crystal  system  functional  remark  result
low-cristobalite SiO2 (101) facet terminated by single silanols at 4.9/nm²  O atom (bonded to C and Al; accepting an H bond from O; one of 2 alike) of intact adsorbed Al(OiPr)3, adsorbate coverage of 0.61 per nm²  PBEsol ΔSCF on r2SCAN+rVV10 geometries  not checked against measurements  core-level O 1s binding-energy shift (relative to O bonded to C and Al in gaseous Al(OiPr)3) -0.41 eV
SiO2 on Si(001) (model 4)  O atom (bonded to 1 H at 0.96 Å and 1 Si at 1.61 Å with an angle of 120°; 3.3 Å into the amorphous SiO2 from the interface) in a stack  r2SCAN ΔSCF on HSE06 geometries  atoms' shifts narrowly missed their lab check; one small model of the interface  O 1s chemical shift from the average binding energy in the bulk-like region of the amorphous SiO2 0.11 eV
InGaZnO4 in a low-density amorphous state at 4.75 g/cm³  O atom (neighbours Ga at 1.83 Å (which has 4 O), Ga at 1.84 Å (4 O), Zn at 2.03 Å (4 O)), undefected host, quenched structure no. 2  LAK ΔSCF on r2SCAN geometries  not checked against measurements; a learned potential made the glass  ΔBE(O 1s) relative to the O mean in the defect-free film 0.63 eV
amorphous ternary oxide containing indium and zinc in a mole ratio of 1 to 5  O atom (neighbours Zn at 1.99 Å (which has 4 O), In at 2.05 Å (5 O), In at 2.12 Å (5 O); 3.88 Å from the defect) at an O vacancy holding two H (charge 0; as two H on metals; the missing O was bonded to 1 In and 3 Zn; nearest metals Zn at 2.0 Å, Zn at 2.1 Å, In at 2.4 Å, Zn at 2.6 Å and Zn at 2.6 Å)  LAK ΔSCF on r2SCAN geometries  not checked against measurements; a learned potential made the glass  ΔBE(O 1s) relative to the O mean in the defect-free film -0.23 eV
a-In–Ga–Zn–O with cation ratio In:Ga:Zn = 10:1:1  O atom (neighbours In at 2.08 Å (which has 6 O), In at 2.12 Å (5 O), In at 2.17 Å (5 O)), undefected host, quenched structure no. 4  HSE06 ΔSCF on r2SCAN geometries  not checked against measurements; a learned potential made the glass  ΔBE(O 1s) relative to the O mean in the defect-free film -0.51 eV
hydroxylated m-HfO2(-111) with terminal and bridging OH coverages of 2.3 and 2.3 nm⁻²  O atom (in C9H17HfN2O3; bonded to O and C; one of 2 alike) of the adsorbed product of the step O-Hf(C5H5)(NMe2)2* + O3 → O-Hf(NMe2)2(C5H5O3)* (earlier: HfCp(NMe2)3 binds at O-H and loses NMe2 as HNMe2), adsorbate coverage of 0.76 per nm²  r2SCAN ΔSCF on r2SCAN+rVV10 geometries  not checked against measurements; the product may have lower forms; less sure, as electrons probably drifted into a level that the hole pulls down  ΔE_B(O 1s) relative to O-bound O in O3 gas -3.34 eV; final-state relaxation contribution to the O 1s chemical shift referenced to O bonded to O in the free O3 molecule -2.00 eV
β-Si3N4  defect pair of C substituting for N and an O interstitial defect, charge -1, on the N site with 3 Si at 1.73 to 1.74 Å, atom: O with 1 C at 1.49 Å and 1 Si at 1.87 Å, part of the defect  PBEsol ΔSCF on r2SCAN geometries  such values missed their lab check  O 1s core-level binding energy shift relative to substitutional O on the N site in charge state +1 -4.11 eV
amorphous In-Zn oxide (In:Zn = 2:1)  O atom (neighbours Zn at 1.94 Å (which has 4 O), Zn at 2.05 Å (4 O), In at 2.16 Å (6 O), In at 2.33 Å (6 O)), defect-free, quenched sample 1  LAK ΔSCF on r2SCAN geometries  not checked against measurements; a learned potential made the glass  ΔBE(O 1s) relative to the O mean in the defect-free film 0.17 eV
amorphous ternary oxide containing indium and gallium in a mole ratio of 3 to 1  O atom (neighbours Ga at 1.90 Å (which has 3 O), Ga at 2.14 Å (4 O), In at 2.19 Å (6 O), In at 2.37 Å (6 O); 2.61 Å from the defect) at an O vacancy (charge 0; the missing O was bonded to 1 In and 2 Ga; nearest metals Ga at 1.6 Å, Ga at 1.9 Å, In at 2.0 Å, Ga at 3.2 Å and In at 3.2 Å)  LAK ΔSCF on r2SCAN geometries  not checked against measurements; a learned potential made the glass  ΔBE(O 1s) relative to the O mean in the defect-free film -0.06 eV
cubic diamond (C)  defect pair of Al at a substitutional site and O at a substitutional site, charge +1, atom: O with 3 C at 1.62 Å and 1 Al at 1.75 Å, part of the defect  HSE06 ΔSCF on r2SCAN geometries  such values missed their lab check  O 1s core-level shift with respect to the oxygen interstitial in the 0 charge state 3.91 eV
beta-Ga2O3  Sb substituting for Ga, charge 0, on the Ga site with 6 O at 1.94 to 2.07 Å, atom: O with 3 Ga at 1.85 to 1.96 Å, 3.3 Å from the defect  HSE06 ΔSCF on r2SCAN geometries  such values missed their lab check  O 1s core-level shift relative to the same site in the perfect crystal 0.17 eV; ΔE_B(O 1s) relative to the perfect-crystal O site average 0.30 eV
amorphous In-Ga-Zn oxide (In:Ga:Zn = 1:1:4)  O atom (neighbours Ga at 1.84 Å (which has 3 O), Ga at 1.89 Å (4 O), In at 2.14 Å (2 O); 3.08 Å from the defect) at an O vacancy holding one H (charge -1; as H on metal; the missing O was bonded to 1 Ga and 2 Zn; nearest metals Ga at 1.9 Å, Zn at 2.0 Å, Zn at 2.5 Å, Zn at 3.5 Å and Zn at 3.6 Å)  LAK ΔSCF on r2SCAN geometries  not checked against measurements; a learned potential made the glass; metals trap two of the electrons, and in HSE06 such forms are almost never as stable as charge +1; includes a lasting rearrangement of the glass; without the cell's charged background, about 0.2 eV higher per unit of positive charge  ΔBE(O 1s) relative to the O mean in the defect-free film 0.35 eV